Computed values

With PBEsol (partly with r2SCAN force constants) + T-matrix and Boltzmann transport, we obtain for a manganese interstitial in 4H-SiC (4H, q = +1, n_def = 1×10²⁰ cm⁻³, without phonon-carrier scattering, isotropic average) (remark: the same calculation in r2SCAN missed its lab check on dopants that give free carriers; the defect's scattering is probably a little low) a lattice thermal conductivity at 300 K (with only the defect's force-constant change, as if it had no mass) of 317 W/(m K).